DFT results

Task: estimate the harmonic transition-state theory on rev-vdW-DF2 result for the reaction RuCl2(CO)3* → RuCl(CO)3* + Cl* on Ru(0001) precovered with 15.7 Zn per nm² (1.02 nm² cell) (remark: this method missed its lab check on clean surfaces' barriers; may be too fast, as any rise to the separated fragments isn't counted).
Answer: reactive sticking coefficient at 300 °C (log10) 0.0